Task: estimate the r2SCAN result for La4AgAuN in Cmcm.
Answer: field gradient Vzz (Au) 35.7 ×10²¹ V/m², field gradient's asymmetry (Au) 0.04, quadrupole coupling size (Au) 473 MHz and highest NQR line (Au) 236 MHz

Task: estimate the r2SCAN result for MnRhPt2 in P4/mmm.
Answer: field gradient Vzz (Rh) -0.83 ×10²¹ V/m²